Relaxed structures from a DFT study of interstitial C near the interface of SiO2 on 4H-SiC(1-100)

They can include metastable forms and reference structures, such as a clean host or a free molecule. Learned potentials proposed many of the starting structures, and made any amorphous part.

A periodic cell (C81H4O69Si112, charge +1, net moment 1 μB), relaxed in HSE06:
266
Lattice="12.3112 0 0 0 10.0772 0 -0.1149 0.7693 25.09" pbc="T T T"
C 4.592 7.191 0.149
Si 7.615 5.163 0.184
Si 4.514 5.28 0.17
C 7.755 7.067 0.186
C 1.473 7.174 0.233
H 3.017 10.022 0.165
Si 1.464 5.284 0.304
Si 10.732 5.139 0.358
C 10.73 7.031 0.374
C 6.059 4.575 1.045
Si 6.152 7.769 1.039
Si 12.276 2.641 1.149
Si 6.077 2.69 1.129
Si 3.01 2.781 1.109
C 9.134 4.536 1.133
Si 3.039 7.757 1.119
Si 9.163 2.691 1.223
C 12.285 4.528 1.17
C 3.018 4.674 1.177
Si 9.196 7.752 1.194
Si 12.266 7.752 1.182
C 3.024 9.625 1.189
C 9.169 9.648 1.179
C 12.214 9.63 1.19
C 6.149 9.652 1.153
Si 1.479 0.189 2.027
Si 4.574 0.199 2.007
C 1.511 2.082 2.018
C 4.531 2.098 1.993
Si 7.641 0.186 2.082
Si 10.7 0.18 2.084
C 7.609 2.082 2.061
C 10.723 2.074 2.063
C 6.126 7.113 2.841
Si 3.022 5.248 2.935
Si 6.087 5.215 2.861
Si 9.154 5.207 2.909
Si 12.26 5.195 2.938
C 3.03 7.134 2.909
C 9.18 7.103 2.945
C 12.262 7.095 2.941
Si 1.489 2.702 3.795
Si 4.545 2.707 3.779
Si 7.62 2.703 3.814
Si 10.714 2.699 3.817
C 1.488 4.591 3.83
C 4.561 4.598 3.793
C 7.614 4.591 3.794
C 10.701 4.586 3.806
Si 1.489 7.743 3.808
Si 4.581 7.749 3.764
Si 7.634 7.731 3.8
Si 10.719 7.727 3.822
C 1.474 9.631 3.807
C 4.571 9.637 3.789
C 7.637 9.619 3.84
C 10.704 9.616 3.841
Si 3.024 0.181 4.67
Si 6.092 0.184 4.694
Si 9.17 0.178 4.714
Si 12.25 0.181 4.691
C 3.019 2.076 4.681
C 6.08 2.078 4.682
C 9.166 2.075 4.695
C 12.256 2.077 4.689
Si 1.474 5.222 5.596
Si 4.556 5.225 5.564
Si 7.62 5.224 5.571
Si 10.7 5.22 5.577
C 1.479 7.117 5.594
C 4.568 7.12 5.556
C 7.628 7.115 5.583
C 10.707 7.111 5.597
Si 3.01 2.704 6.444
Si 6.082 2.703 6.444
C 3.017 9.626 6.449
Si 9.162 2.703 6.456
Si 12.242 2.703 6.453
C 3.02 4.593 6.478
C 6.081 4.591 6.458
C 9.165 4.593 6.466
C 12.233 4.591 6.478
Si 3.029 7.737 6.454
Si 6.093 7.742 6.462
Si 9.167 7.738 6.474
Si 12.242 7.737 6.472
C 6.09 9.63 6.474
C 9.168 9.626 6.489
C 12.24 9.626 6.465
C 1.468 2.073 7.331
C 4.544 2.078 7.324
C 7.621 2.078 7.335
C 10.701 2.083 7.346
Si 1.472 10.258 7.312
Si 4.546 10.26 7.333
Si 7.628 10.262 7.356
Si 10.708 10.263 7.352
Si 6.078 5.226 8.221
Si 9.161 5.228 8.24
C 3.027 7.113 8.245
C 6.096 7.118 8.243
Si 3.016 5.22 8.256
Si 12.219 5.22 8.251
C 9.164 7.119 8.259
C 12.23 7.112 8.259
Si 1.452 2.7 9.089
Si 4.543 2.712 9.073
Si 7.614 2.707 9.095
Si 10.682 2.717 9.11
C 1.449 4.58 9.12
C 7.612 4.595 9.084
Si 1.474 7.728 9.1
Si 4.57 7.725 9.139
Si 7.629 7.747 9.141
C 1.461 9.622 9.083
C 4.542 9.612 9.118
C 7.631 9.633 9.139
C 10.707 9.622 9.141
C 4.562 4.601 9.164
C 10.682 4.606 9.185
Si 10.692 7.733 9.159
C 3.008 2.059 9.939
C 6.059 2.069 9.943
Si 2.991 10.255 9.93
C 9.15 2.078 9.983
C 12.216 2.087 9.986
Si 6.074 10.264 9.982
Si 9.177 10.273 10.017
Si 12.249 10.277 9.957
Si 7.605 5.237 10.828
Si 1.443 5.196 10.884
C 1.478 7.086 10.869
C 7.633 7.139 10.931
Si 4.591 5.209 10.978
Si 10.685 5.24 10.996
C 4.585 7.133 10.953
C 10.697 7.153 10.986
Si 2.99 2.644 11.695
Si 6.037 2.681 11.684
Si 9.161 2.683 11.749
C 2.968 4.538 11.748
Si 12.204 2.668 11.778
C 6.166 4.553 11.843
C 9.081 4.566 11.767
Si -0.013 7.737 11.771
Si 2.991 7.704 11.76
Si 6.123 7.804 11.841
C 0.123 9.644 11.821
C 2.803 9.636 11.786
C 6.04 9.681 11.758
C 9.216 9.689 11.809
C 12.241 4.579 11.901
Si 9.145 7.813 11.854
C 1.46 10.295 12.03
C 1.447 1.659 12.332
C 4.503 2.107 12.648
C 7.568 2.123 12.595
Si 4.465 10.299 12.642
Si 7.606 10.337 12.641
C 10.688 2.067 12.661
Si 10.787 10.286 12.755
O 8.664 4.951 13.121
O 3.132 6.931 13.211
O -0.026 7.058 13.263
Si 2.953 5.323 13.427
Si 7.128 4.451 13.512
O 6.371 7.517 13.469
O 8.957 7.579 13.486
Si 0.068 5.46 13.595
H 10.677 2.494 13.672
O 7.299 2.833 13.832
H 4.453 9.759 14.015
Si 1.445 1.45 14.23
O 1.539 5.107 14.164
O 7.591 9.747 14.155
Si 4.109 2.868 14.291
O 4.075 4.508 14.261
Si 7.656 8.123 14.324
O 10.933 9.756 14.299
O 1.819 9.979 14.54
O 2.576 2.464 14.698
O 11.396 5.135 14.83
O 6.562 5.062 14.859
O 4.92 2.381 15.574
O 2.937 7.837 15.772
O 7.709 7.885 15.915
Si 1.851 9.04 15.882
Si 11.266 9.415 15.868
O 0.317 8.52 16.023
Si 11.483 4.742 16.405
Si 6.274 5.251 16.442
O 11.103 3.171 16.489
O 5.261 6.524 16.529
O 11.631 0.69 16.648
O 10.013 8.75 16.598
Si 4.136 7.615 16.875
Si 4.506 2.953 17.048
O 0.662 4.939 17.044
O 7.759 5.319 16.995
O 2.357 10.061 17.04
O 3.15 3.833 17.095
O 4.765 9.113 17.134
Si 8.56 8.403 17.235
O 5.666 4.028 17.328
O 10.397 5.552 17.264
Si 11.803 2.061 17.431
O 1.05 2.44 17.625
Si 1.7 3.919 17.786
Si 3.764 10.197 17.862
O 4.357 1.622 17.957
Si 8.958 5.586 18.004
O 7.823 9.673 17.964
O 3.338 7.214 18.226
O 8.731 7.185 18.325
O 11.161 2.069 18.893
O 8.889 4.401 19.121
O 1.912 4.308 19.335
O 3.465 9.656 19.352
Si 8.046 10.226 19.51
Si 3.438 8.047 19.617
O 9.615 9.816 19.643
O 7.916 1.81 19.773
O 4.888 7.67 20.194
Si 8.594 3.274 20.288
O 11.735 8.189 20.326
O 2.123 7.691 20.448
Si 11.344 2.161 20.501
O 7.031 9.329 20.465
Si 1.272 4.348 20.821
Si 10.704 9.386 20.753
O 9.968 2.826 21.014
O 0.257 3.099 20.958
O 0.472 5.759 20.967
Si 0.655 7.369 21.035
O 11.559 0.657 21.067
Si 6.162 8.071 21.098
O 7.013 6.704 21.277
O 7.835 4.189 21.427
O 2.466 4.16 21.928
O 9.713 8.95 21.943
Si 7.848 5.64 22.179
O 9.289 6.405 22.386
O 5.507 8.372 22.538
O 0.636 7.879 22.555
Si 9.402 7.881 23.078
O 2.926 8.966 23.12
Si 2.74 4.51 23.483
Si 1.393 8.783 23.64
Si 4.463 8.936 23.612
O 7.329 5.451 23.714
O 0.742 10.288 23.685
O 4.939 10.503 23.744
O 4.083 5.423 23.753
O 7.624 0.894 23.861
O 10.467 0.864 23.895
O 1.446 5.411 23.898
O 8.021 8.228 23.908
H 10.671 5.488 24.041
O 10.666 8.121 24.065
Si 11.959 1.025 24.561
Si 6.151 1.12 24.551
Si 9.045 1.202 24.602
O 2.848 3.263 24.556
O 5.941 2.726 24.743
O -0.114 2.642 24.765
O 9.055 2.821 24.815

A periodic cell (C81H4O69Si112), relaxed in HSE06:
266
Lattice="12.3112 0 0 0 10.0772 0 -0.1149 0.7693 25.09" pbc="T T T"
C 4.598 7.194 0.149
Si 7.62 5.165 0.187
Si 4.518 5.283 0.171
C 7.761 7.07 0.186
C 1.478 7.177 0.234
H 3.021 10.025 0.165
Si 1.469 5.287 0.306
Si 10.737 5.142 0.361
C 10.736 7.034 0.375
C 6.064 4.579 1.046
Si 6.157 7.772 1.041
Si 6.082 2.693 1.13
Si 3.015 2.785 1.11
C 9.14 4.539 1.134
Si 3.045 7.76 1.121
Si 12.281 2.643 1.15
Si 9.169 2.694 1.223
C 12.291 4.531 1.172
C 3.023 4.677 1.177
Si 9.201 7.755 1.196
Si 12.271 7.756 1.185
C 3.028 9.628 1.189
C 12.219 9.633 1.19
C 6.154 9.655 1.153
C 9.175 9.651 1.178
Si 1.484 0.193 2.03
Si 4.578 0.203 2.01
C 1.516 2.085 2.017
C 4.536 2.102 1.992
Si 7.646 0.19 2.083
Si 10.706 0.184 2.087
C 7.614 2.086 2.058
C 10.728 2.078 2.062
C 6.131 7.117 2.841
Si 6.091 5.219 2.864
Si 9.159 5.211 2.912
Si 12.266 5.199 2.941
Si 3.026 5.251 2.938
C 3.035 7.138 2.909
C 9.186 7.107 2.944
C 12.267 7.099 2.941
Si 1.494 2.706 3.798
Si 4.55 2.711 3.781
Si 7.625 2.707 3.813
Si 10.72 2.703 3.819
C 1.493 4.596 3.83
C 4.565 4.602 3.793
C 7.62 4.595 3.793
C 10.707 4.59 3.806
Si 1.494 7.747 3.813
Si 7.64 7.736 3.803
Si 10.725 7.731 3.827
Si 4.585 7.753 3.768
C 1.479 9.635 3.807
C 4.575 9.641 3.789
C 7.642 9.623 3.837
C 10.711 9.62 3.841
Si 3.028 0.185 4.677
Si 6.098 0.188 4.696
Si 9.175 0.182 4.716
Si 12.255 0.185 4.698
C 3.024 2.081 4.679
C 6.086 2.082 4.677
C 9.171 2.079 4.69
C 12.261 2.081 4.688
Si 1.479 5.227 5.601
Si 4.56 5.229 5.568
Si 7.626 5.228 5.574
Si 10.706 5.225 5.582
C 1.484 7.121 5.594
C 4.571 7.125 5.556
C 7.634 7.119 5.581
C 10.713 7.115 5.597
Si 3.014 2.707 6.448
Si 6.088 2.707 6.443
Si 9.168 2.708 6.456
Si 12.247 2.707 6.457
C 3.024 4.598 6.477
C 6.087 4.595 6.454
C 9.17 4.597 6.464
C 12.238 4.596 6.478
Si 3.032 7.743 6.462
Si 6.098 7.747 6.465
Si 9.173 7.744 6.477
Si 12.248 7.743 6.48
C 3.02 9.631 6.451
C 6.096 9.635 6.469
C 9.174 9.631 6.485
C 12.246 9.631 6.467
C 1.473 2.079 7.329
C 4.552 2.082 7.314
C 7.627 2.082 7.329
C 10.704 2.088 7.339
Si 1.476 10.263 7.329
Si 4.552 10.264 7.337
Si 7.634 10.266 7.357
Si 10.713 10.267 7.359
Si 6.082 5.231 8.223
Si 9.167 5.234 8.243
C 3.029 7.118 8.247
C 6.101 7.123 8.239
Si 3.019 5.225 8.262
Si 12.226 5.225 8.258
C 9.17 7.124 8.256
C 12.236 7.117 8.261
Si 1.457 2.7 9.097
Si 4.548 2.715 9.07
Si 7.619 2.71 9.094
Si 10.688 2.72 9.11
C 1.454 4.586 9.122
C 7.617 4.599 9.079
Si 1.478 7.738 9.115
Si 4.574 7.735 9.141
Si 7.634 7.754 9.141
C 1.464 9.628 9.093
C 4.548 9.618 9.109
C 7.637 9.638 9.134
C 10.712 9.63 9.136
C 4.569 4.606 9.159
C 10.686 4.612 9.184
Si 10.698 7.743 9.165
C 3.022 2.065 9.923
C 6.067 2.072 9.932
C 9.152 2.082 9.976
C 12.212 2.094 9.975
Si 3 10.254 9.956
Si 6.077 10.267 9.98
Si 9.185 10.276 10.019
Si 12.251 10.277 9.992
Si 7.609 5.242 10.826
Si 1.449 5.205 10.893
C 1.482 7.098 10.882
C 4.589 7.138 10.948
C 7.638 7.143 10.925
Si 4.591 5.215 10.979
Si 10.693 5.246 11.002
C 10.702 7.16 10.986
Si 2.992 2.64 11.689
Si 6.038 2.679 11.679
Si 9.166 2.684 11.745
C 2.975 4.541 11.745
Si 12.213 2.663 11.783
C 6.17 4.555 11.835
C 9.084 4.57 11.761
Si 3.001 7.725 11.774
Si -0.011 7.761 11.788
Si 6.125 7.811 11.831
C 2.834 9.646 11.784
C 0.11 9.66 11.829
C 6.049 9.684 11.751
C 9.223 9.696 11.809
C 12.245 4.582 11.901
Si 9.15 7.823 11.852
C 1.475 10.352 12.025
C 1.455 1.669 12.241
C 4.515 2.104 12.627
C 7.572 2.123 12.588
Si 7.612 10.337 12.635
C 10.684 2.075 12.653
Si 4.467 10.297 12.652
Si 10.804 10.294 12.777
O 8.663 4.95 13.116
O 3.157 6.926 13.212
O -0.039 7.054 13.269
Si 2.962 5.319 13.43
Si 7.126 4.449 13.503
O 6.367 7.513 13.458
O 8.95 7.574 13.48
Si 0.073 5.457 13.597
H 10.687 2.506 13.661
O 7.3 2.833 13.827
H 4.53 9.783 14.031
O 1.546 5.13 14.17
O 7.589 9.743 14.15
Si 4.077 2.842 14.265
O 4.08 4.493 14.26
Si 7.649 8.12 14.314
O 10.852 9.754 14.327
Si 1.262 1.475 14.371
O 1.921 10.002 14.54
O 2.552 2.45 14.591
O 11.393 5.119 14.827
O 6.568 5.064 14.852
O 4.884 2.347 15.557
O 2.919 7.819 15.784
Si 1.863 9.062 15.846
O 7.684 7.869 15.908
Si 11.235 9.408 15.877
O 0.317 8.566 15.999
Si 11.455 4.715 16.396
Si 6.25 5.232 16.429
O 11.047 3.154 16.501
O 5.245 6.508 16.527
O 10.011 8.651 16.587
O 11.476 0.636 16.78
Si 4.119 7.6 16.871
Si 4.476 2.923 17.022
O 7.728 5.281 17.012
O 3.109 3.786 17.09
O 0.628 4.902 17.055
O 4.761 9.091 17.14
O 2.345 10.032 17.071
Si 8.552 8.369 17.221
O 5.627 4.009 17.301
O 10.371 5.537 17.254
Si 11.745 2.046 17.443
O 1.003 2.397 17.628
Si 1.662 3.871 17.78
Si 3.759 10.18 17.861
O 4.355 1.604 17.956
Si 8.938 5.563 18
O 7.835 9.655 17.956
O 3.342 7.194 18.238
O 8.696 7.159 18.328
O 11.134 2.136 18.925
O 8.886 4.387 19.133
O 1.882 4.263 19.334
O 3.487 9.646 19.364
Si 8.051 10.213 19.497
Si 3.448 8.037 19.617
O 9.62 9.811 19.641
O 7.918 1.798 19.773
O 4.892 7.65 20.205
Si 8.588 3.263 20.296
O 11.745 8.192 20.33
Si 11.329 2.175 20.525
O 2.135 7.69 20.459
O 7.036 9.32 20.458
Si 10.71 9.388 20.75
Si 1.264 4.34 20.825
O 0.237 3.107 21.013
O 0.478 5.761 20.966
Si 0.665 7.37 21.035
O 11.558 0.662 21.066
O 9.946 2.817 21.057
Si 6.167 8.067 21.096
O 7.019 6.704 21.286
O 7.823 4.184 21.431
O 2.469 4.165 21.926
O 9.721 8.945 21.94
Si 7.851 5.635 22.182
O 9.293 6.399 22.389
O 5.515 8.379 22.538
O 0.643 7.878 22.558
Si 9.408 7.878 23.076
O 2.931 8.97 23.122
Si 2.743 4.515 23.481
Si 1.398 8.784 23.641
Si 4.47 8.939 23.612
O 7.334 5.45 23.719
O 0.746 10.289 23.684
O 4.944 10.507 23.744
O 4.086 5.428 23.753
O 7.629 0.897 23.862
O 10.473 0.866 23.896
O 1.45 5.415 23.899
O 8.027 8.228 23.907
H 10.679 5.49 24.044
O 10.67 8.12 24.065
Si 11.964 1.027 24.563
Si 6.156 1.123 24.553
Si 9.051 1.205 24.604
O 2.852 3.268 24.555
O 5.946 2.729 24.742
O -0.109 2.644 24.764
O 9.062 2.825 24.814

A periodic cell (C81H4O69Si112, charge -1, net moment 1 μB), relaxed in HSE06:
266
Lattice="12.3112 0 0 0 10.0772 0 -0.1149 0.7693 25.09" pbc="T T T"
C 4.595 7.194 0.148
Si 7.617 5.164 0.187
Si 4.515 5.282 0.175
C 7.759 7.069 0.185
C 1.475 7.177 0.235
H 3.017 10.023 0.165
Si 1.465 5.286 0.31
Si 10.733 5.14 0.364
C 10.732 7.032 0.376
C 6.061 4.578 1.045
Si 6.154 7.77 1.044
Si 6.078 2.691 1.133
Si 3.011 2.783 1.113
C 9.135 4.537 1.134
Si 3.041 7.759 1.125
Si 12.277 2.642 1.154
Si 9.165 2.692 1.227
C 12.287 4.529 1.173
C 3.019 4.676 1.178
Si 9.198 7.753 1.198
Si 12.267 7.754 1.189
C 3.024 9.627 1.189
C 9.171 9.649 1.178
C 12.215 9.632 1.192
C 6.15 9.653 1.153
Si 1.481 0.19 2.034
Si 4.573 0.2 2.014
C 1.512 2.083 2.018
C 4.532 2.1 1.992
Si 7.642 0.187 2.086
Si 10.701 0.181 2.091
C 7.61 2.083 2.059
C 10.723 2.075 2.063
C 6.127 7.115 2.84
Si 3.022 5.249 2.942
Si 6.087 5.216 2.868
Si 9.155 5.208 2.916
Si 12.261 5.196 2.946
C 3.031 7.135 2.909
C 9.181 7.104 2.944
C 12.263 7.096 2.941
Si 1.49 2.703 3.803
Si 4.545 2.707 3.787
Si 7.62 2.704 3.819
Si 10.715 2.699 3.825
C 1.488 4.592 3.831
C 4.561 4.599 3.793
C 7.615 4.592 3.793
C 10.701 4.587 3.806
Si 1.489 7.744 3.818
Si 4.58 7.75 3.773
Si 7.635 7.733 3.807
Si 10.72 7.728 3.831
C 1.474 9.632 3.806
C 4.571 9.638 3.788
C 7.637 9.62 3.835
C 10.705 9.617 3.84
Si 3.023 0.181 4.682
Si 6.093 0.185 4.7
Si 9.169 0.178 4.721
Si 12.25 0.181 4.703
C 3.019 2.077 4.68
C 6.08 2.079 4.678
C 9.165 2.076 4.692
C 12.256 2.078 4.688
Si 1.473 5.222 5.607
Si 4.554 5.225 5.574
Si 7.62 5.224 5.579
Si 10.701 5.221 5.588
C 1.479 7.117 5.593
C 4.566 7.121 5.555
C 7.627 7.116 5.58
C 10.707 7.111 5.596
C 3.015 9.627 6.448
Si 3.007 2.701 6.456
Si 6.08 2.702 6.452
Si 9.162 2.703 6.464
Si 12.242 2.7 6.466
C 3.018 4.592 6.478
C 6.08 4.591 6.455
C 9.164 4.593 6.464
C 12.233 4.59 6.478
Si 3.026 7.739 6.469
Si 6.092 7.744 6.469
Si 9.167 7.74 6.482
Si 12.242 7.739 6.487
C 6.09 9.631 6.466
C 9.167 9.628 6.481
C 12.239 9.627 6.464
C 1.467 2.072 7.331
C 4.545 2.078 7.319
C 7.62 2.078 7.33
C 10.698 2.084 7.341
Si 1.47 10.253 7.335
Si 4.546 10.259 7.345
Si 7.628 10.261 7.361
Si 10.707 10.261 7.365
Si 6.074 5.226 8.229
Si 9.162 5.229 8.249
C 3.025 7.109 8.246
C 6.093 7.118 8.238
Si 3.013 5.218 8.269
Si 12.22 5.219 8.265
C 9.163 7.119 8.254
C 12.228 7.109 8.26
Si 1.45 2.687 9.112
Si 4.532 2.705 9.085
Si 7.61 2.704 9.103
Si 10.689 2.71 9.121
C 1.448 4.579 9.123
C 7.609 4.593 9.079
Si 1.472 7.733 9.118
Si 4.566 7.737 9.144
Si 7.626 7.75 9.142
C 1.458 9.608 9.08
C 4.538 9.617 9.103
C 7.629 9.634 9.133
C 10.708 9.629 9.128
C 4.561 4.598 9.16
C 10.68 4.604 9.183
Si 10.693 7.746 9.165
C 3.01 2.057 9.936
C 6.057 2.067 9.938
C 9.146 2.077 9.975
C 12.209 2.084 9.982
Si 2.973 10.242 9.982
Si -0.045 10.265 10.017
Si 6.064 10.26 9.982
Si 9.183 10.27 10.017
Si 7.601 5.236 10.829
Si 1.443 5.205 10.899
C 1.474 7.096 10.881
C 4.585 7.133 10.945
C 7.63 7.138 10.923
Si 4.581 5.212 10.983
Si 10.689 5.243 11.003
C 10.691 7.154 10.979
Si 2.948 2.632 11.711
Si 6.017 2.668 11.691
Si 9.165 2.676 11.748
C 2.97 4.543 11.745
Si 12.235 2.657 11.793
C 6.162 4.548 11.836
C 9.078 4.563 11.758
Si 2.998 7.735 11.773
Si -0.026 7.768 11.783
Si 6.116 7.811 11.83
Si 9.146 7.822 11.845
C 0.079 9.648 11.815
C 2.838 9.634 11.773
C 6.039 9.681 11.751
C 9.212 9.692 11.804
C 12.236 4.584 11.899
C 1.458 10.354 11.94
C 1.443 1.698 12.361
C 4.493 2.099 12.64
C 7.564 2.119 12.586
C 10.684 2.07 12.646
Si 7.602 10.333 12.628
Si 4.444 10.285 12.664
Si 10.805 10.287 12.771
O 8.657 4.947 13.113
O 3.155 6.928 13.209
O -0.052 7.053 13.264
Si 2.961 5.322 13.426
Si 7.121 4.442 13.5
O 6.368 7.508 13.457
O 8.95 7.568 13.473
Si 0.071 5.458 13.589
H 10.69 2.489 13.657
O 7.303 2.829 13.828
H 4.563 9.777 14.041
O 7.585 9.739 14.146
O 1.543 5.139 14.168
Si 1.276 1.502 14.338
Si 4.059 2.85 14.28
O 4.087 4.508 14.255
Si 7.652 8.118 14.306
O 10.808 9.775 14.336
O 2.016 10.027 14.484
O 2.558 2.495 14.692
O 11.396 5.122 14.827
O 6.577 5.064 14.855
O 4.918 2.382 15.557
O 2.937 7.843 15.774
Si 1.902 9.115 15.792
O 7.699 7.869 15.903
Si 11.247 9.439 15.867
O 0.35 8.633 15.96
Si 11.467 4.712 16.391
Si 6.259 5.239 16.428
O 11.049 3.156 16.508
O 5.255 6.516 16.53
O 10.043 8.625 16.575
O 11.415 0.624 16.85
Si 4.127 7.612 16.86
Si 4.495 2.936 17.022
O 7.739 5.289 17.011
O 2.376 10.058 17.049
O 3.13 3.797 17.13
O 0.639 4.896 17.054
O 4.783 9.094 17.15
Si 8.582 8.368 17.204
O 5.642 4.026 17.319
O 10.388 5.536 17.258
Si 11.752 2.046 17.442
O 1.009 2.392 17.652
Si 1.669 3.864 17.783
Si 3.777 10.194 17.847
O 7.862 9.656 17.944
O 4.389 1.611 17.956
Si 8.952 5.569 17.994
O 3.346 7.203 18.229
O 8.713 7.164 18.326
O 11.142 2.173 18.934
O 8.893 4.397 19.135
O 1.871 4.267 19.343
O 3.49 9.66 19.353
Si 8.058 10.218 19.482
Si 3.448 8.052 19.6
O 9.625 9.825 19.648
O 7.92 1.804 19.764
O 4.888 7.662 20.204
Si 8.59 3.269 20.289
O 11.749 8.205 20.331
O 7.038 9.326 20.447
Si 11.328 2.191 20.528
O 2.138 7.705 20.453
Si 1.259 4.348 20.829
Si 10.715 9.401 20.752
O 0.228 3.123 21.041
O 0.481 5.774 20.971
Si 0.67 7.382 21.031
O 11.56 0.676 21.071
O 9.939 2.819 21.066
Si 6.165 8.078 21.088
O 7.016 6.712 21.285
O 7.818 4.189 21.425
O 2.468 4.171 21.929
O 9.727 8.949 21.942
Si 7.847 5.64 22.176
O 9.29 6.402 22.385
O 5.517 8.39 22.534
O 0.646 7.885 22.556
Si 9.408 7.88 23.074
O 2.93 8.973 23.125
Si 2.739 4.517 23.484
Si 1.398 8.786 23.644
Si 4.47 8.941 23.612
O 7.332 5.453 23.715
O 0.744 10.291 23.687
O 4.941 10.51 23.745
O 4.083 5.429 23.755
O 7.626 0.897 23.863
O 10.47 0.865 23.898
O 1.447 5.417 23.901
O 8.028 8.229 23.906
H 10.673 5.491 24.046
O 10.67 8.117 24.065
Si 11.961 1.027 24.566
Si 6.153 1.122 24.557
Si 9.047 1.203 24.607
O 2.849 3.269 24.555
O 5.944 2.729 24.743
O -0.114 2.643 24.766
O 9.058 2.823 24.816
